1. Ru(EtCp) adsorbed on Ru(10-11): rev-vdW-DF2 shortest bond from adsorbate Ru to surface Ru 2.48 Å, longest C-C bond length in the adsorbate 1.52 Å, length of the longest Ru-C bond within the adsorbed species 2.32 Å